{"compound": "Ti5Ge3", "space_group": "P63/mcm", "method": "vdW-DF3-opt2", "spin moment at the Ti site [Bohr magnetons]": 0.00}
{"compound": "Au2Ti", "space_group": "I4/mmm", "method": "r²SCAN+D4", "spin moment at the Ti site [Bohr magnetons]": 0.63}
{"compound": "A15 AuTi3", "method": "r²SCAN+rVV10", "spin moment at the Ti site [Bohr magnetons]": 0.27}
{"compound": "half-Heusler SnCoTi", "method": "HSE06+D3", "spin moment at the Ti site [Bohr magnetons]": 0.00, "spin moment at the Co site [Bohr magnetons]": 1.34}
{"compound": "rhombohedral titanium(III) fluoride", "method": "r2SCAN", "spin moment at the Ti site [Bohr magnetons]": 0.73}
{"compound": "γ-titanium aluminide", "method": "rev-vdW-DF2", "spin moment at the Ti site [Bohr magnetons]": 0.00}
{"compound": "CdI2-type TiCl2", "space_group": "P-3m1", "method": "SCAN", "spin moment at the Ti site [Bohr magnetons]": 1.45}
{"compound": "B19 PtTi", "space_group": "Pmma", "method": "BEEF-vdW", "spin moment at the Ti site [Bohr magnetons]": 0.00}
{"compound": "Ti4Ni2O", "space_group": "Fd-3m", "method": "r2SCAN", "spin moment at the Ti site [Bohr magnetons]": 0.45, "spin moment at the Ni site [Bohr magnetons]": 0.41}
{"compound": "corundum-type Ti2O3", "space_group": "R-3c", "method": "vdW-DF2", "spin moment at the Ti site [Bohr magnetons]": 0.00}
{"compound": "titanium oxybromide (TiOBr)", "space_group": "Pmmn", "method": "vdW-DF-cx", "spin moment at the Ti site [Bohr magnetons]": 0.00}
{"compound": "half-Heusler titanium cobalt antimonide", "space_group": "F-43m", "method": "LAK", "spin moment at the Ti site [Bohr magnetons]": 0.00, "spin moment at the Co site [Bohr magnetons]": 0.00}
{"compound": "Na2Ti2As2O", "space_group": "I4/mmm", "method": "PBE0", "spin moment at the Ti site [Bohr magnetons]": 0.57}
{"compound": "titanium dibromide (TiBr2)", "space_group": "P-3m1", "method": "PBE0", "spin moment at the Ti site [Bohr magnetons]": 1.60}
{"compound": "spinel Ti2LiO4", "space_group": "Fd-3m", "method": "HSEsol", "spin moment at the Ti site [Bohr magnetons]": 0.56}
{"compound": "B2 nickel titanium", "space_group": "Pm-3m", "method": "r²SCAN0", "spin moment at the Ti site [Bohr magnetons]": 0.65, "spin moment at the Ni site [Bohr magnetons]": 1.33}
{"compound": "InTiPd2", "space_group": "Fm-3m", "method": "MS2", "spin moment at the Ti site [Bohr magnetons]": 0.00}
{"compound": "L10 RhTi", "method": "revPBE", "spin moment at the Ti site [Bohr magnetons]": 0.00}
{"compound": "Ti2Na2Sb2O", "space_group": "I4/mmm", "method": "BLYP", "spin moment at the Ti site [Bohr magnetons]": 0.36}
{"compound": "NiTiSb", "space_group": "F-43m", "method": "MS2", "spin moment at the Ti site [Bohr magnetons]": 0.00}
{"compound": "A15 Ti3Ir", "space_group": "Pm-3n", "method": "PBE", "spin moment at the Ti site [Bohr magnetons]": 0.00}
{"compound": "B2 CoTi", "method": "B3LYP", "spin moment at the Ti site [Bohr magnetons]": 0.43, "spin moment at the Co site [Bohr magnetons]": 1.64}